Calculated properties

CrB-type TaB(010) on top of fcc Au(111), fit 4 by r2SCAN+rVV10 -> work of separation 3.93 J/m², shortest distance across 2.60 Å, contact potential -1.04 eV
rhombohedral NaYS₂(0001) on top of cubic CaS(100), fit 2 by r2SCAN+rVV10 -> work of separation 0.401 J/m², shortest distance across 2.60 Å, interface dipole -0.950 eV
tetragonal ThOS(001) on top of cubic Ge(110), fit 2 by r2SCAN+rVV10 -> work of separation 0.670 J/m², shortest distance across 2.44 Å, interface dipole 0.341 eV
rhombohedral TlBiS₂(0001) on top of rhombohedral Bi₂Se₃(0001) by r2SCAN+rVV10 -> work of separation 0.250 J/m², shortest distance across 3.43 Å, interface dipole -0.294 eV
rhombohedral MnTiO₃(0001) on top of rhombohedral Sb₂Te₃(0001) by r2SCAN+rVV10 -> work of separation 0.637 J/m², shortest distance across 2.82 Å, interface dipole -0.731 eV
bcc Mo(111) on top of orthorhombic Sr₃P₄(010) by r2SCAN+rVV10 (remark: this method failed a lab check: work of separation) -> work of separation 2.39 J/m²
rhombohedral NaTlO₂(101̄4) on top of cubic CaO(100) by r2SCAN+rVV10 -> work of separation 1.69 J/m², shortest distance across 2.34 Å, interface dipole 0.935 eV
Ir(001)/BaO(001) (rock salt structure) interface by r2SCAN+rVV10 (remark: this method failed a lab check: a work of adhesion's change between two substrates) -> work of separation 1.38 J/m², work of adhesion (at most twice the metal's surface energy) 1.38 J/m², contact angle 128 degrees
pyrochlore Ca₂Ta₂O₇(100) on top of tetragonal ZrO₂(001) by r2SCAN+rVV10 -> work of separation 1.49 J/m², shortest distance across 2.09 Å, interface dipole 0.653 eV
Cmcm CrB(010) on R-3m CuGaO2(01-12) by r2SCAN+rVV10 (remark: this method failed a lab check: work of separation) -> work of separation 2.31 J/m²
P63/mmc V2AlC(0001) on P-62m Pd2Si(0001), fit 3 by r2SCAN+rVV10 -> work of separation 4.30 J/m², shortest distance across 2.49 Å, contact potential 0.501 eV
cubic RbCl(110) on top of monoclinic InTaO₄(110) by r2SCAN+rVV10 -> work of separation 0.575 J/m², shortest distance across 2.50 Å, interface dipole -1.15 eV